gaseous Co(NH2)(cod)⁺, quartet, cation of: amido(1,5-cyclooctadiene)cobalt by PBE0-D3(BJ)//ωB97X-D3(BJ) (remark: the doublet is spin-contaminated, so the true gap may differ much) => electronic spin-state splitting E_doublet − E_quartet 0.39 eV
gaseous Cr(CO)4(PH3)⁺, quartet, cation of: tetracarbonyl(phosphine)chromium by B2GP-PLYP-D3(BJ)//ωB97X-D3(BJ) (remark: a ground state's spin is unsure; spin-contaminated) => electronic spin-state splitting E_doublet − E_quartet -0.34 eV